Calculated properties

formula & space group & system & method & remark & result & measured \\
\hline
triclinic Ga$_{4}$Al$_{3}$Sb$_{7}$ & No. 1 & Si dopant on an Al site (SiAl) (site 1 of 2), 1 in every 6 substituted & HSE06 & doubtful & ΔE$_{sub}$ 1.75 eV & - \\
hexagonal Ru$_{5}$Co$_{7}$ & No. 187 & - & HISS & - & density of states N(E) averaged over approximately E$_{F}$ ± 0.4 eV 0.444 states/eV per atom; degree of spin polarisation around E$_{F}$ -22.98 %; maximum local spin moment 2.314 μ_B & - \\
trigonal SrCaAg$_{2}$As$_{2}$ & No. 164 & - & PET-OMAD-S (machine-learned potential) & without LO-TO splitting & maximum zone-center phonon frequency (no LO-TO splitting) 201 1/cm & - \\
tetragonal RhNiCu$_{2}$ & No. 119 & - & PET-OMat-S (machine-learned potential) & - & K$_{0}$ 179 GPa & - \\
monoclinic Cu$_{11}$Ga$_{3}$ & No. 6 & Si dopant on a Ga site (SiGa) (site 1 of 2), 1 in every 6 substituted & PBEsol & - & density of states N(E) averaged over approximately E$_{F}$ ± 0.4 eV 0.296 states/eV per atom & - \\
tetragonal Y$_{5}$PtZn$_{4}$ (110) surface & No. 123 & 10.0 Å thick film & r2SCAN & - & surface energy per unit area 1.17 J/m^2 & - \\
cubic yttrium hexaboride (YB$_{6}$) & No. 221 & - & PBEsol & - & unit cell dimension a 4.078 Å & a = 4.113 Å (cubic, CsCl type) \\
orthorhombic In$_{2}$Al$_{2}$GaP$_{3}$S$_{3}$ & No. 25 & - & r2SCAN & - & K$_{0}$ 51 GPa & - \\
rhombohedral indium gallium zinc oxide (InGaZnO$_{4}$) & No. 160 & Ir dopant on a Ga site (IrGa), 1 in every 4 substituted & HSE06 & doubtful: differences from other cells or methods may come from unequal k-meshes, smearings or other settings & maximum local spin moment 1.148 μ_B & - \\
monoclinic Bi$_{2}$S$_{3}$O$_{12}$ & No. 15 & - & HSE06 & doubtful: it includes the strain energy of another functional's geometry & heat of formation -1.39 eV atom⁻¹ & Bi2S3O12 (phase not stated): formation enthalpy = -607.1 kcal/mol, or -1.549 eV/atom (298 K) \\
monoclinic zirconium tritelluride (ZrTe$_{3}$) & No. 11 & P dopant on a Te site (PTe) (site 3 of 3), 1 in every 24 substituted & PET-OMat-S (machine-learned potential) & doubtful: it includes the strain energy of another functional's geometry & ΔE$_{sub}$ 1.55 eV & - \\
Pd6Ag7Hg & C2 & - & WC & doubtful: it includes the strain energy of another functional's geometry & heat of formation -0.09 eV atom⁻¹ & - \\
Sn2GeS3Se3 & P3m1 & neutral S-on-Ge antisite, 36-atom cell, from the pure elements & PET-OMat-S+D3(BJ) (machine-learned potential) & - & defect formation energy 1.50 eV & - \\
Bi$_{2}$O$_{2}$BrI & - & neutral vacant Bi site (VBi) (site 1 of 2) in a sheet, 24-atom supercell, referenced to the pure elements & SOGGA & doubtful: it includes the strain energy of another functional's geometry & defect formation energy 6.02 eV & - \\
hexagonal TaRuCo (10$\bar{1}$0) surface & No. 194 & 3.6 Å thick film & r2SCAN & - & work function 4.16 eV & - \\
cubic Cs$_{2}$PbPdCl$_{6}$ & No. 225 & Pt dopant on a Pd site (PtPd), 1 in every 4 substituted & r2SCAN & - & density of states N(E) averaged over approximately E$_{F}$ ± 0.4 eV 0.366 states/eV per atom & - \\